According to r²SCAN, the SnBeAsP(021) surface (space group Cc) has a surface energy per unit area of 0.94 J/m². According to Boltzmann equation in r2SCAN+rVV10, NaLuTe2 (sodium lutetium telluride) (space group R-3m) has a relative coherence contribution to the lattice thermal conductivity at 300 K (BTE, r2SCAN) of 3.48 %, a r2SCAN Boltzmann-transport lattice thermal conductivity anisotropy (highest/lowest direction) at 300 K of 2.15, a smallest principal value of the lattice thermal conductivity tensor at 300 K from the Boltzmann transport equation with r²SCAN of 1.33 W/m·K, an average phonon broadening relative to mode frequency at 300 K from the BTE with the r2SCAN functional of 2.24 % and a κl,avg (300 K, phonon BTE, r2SCAN) of 2.35 W/m·K.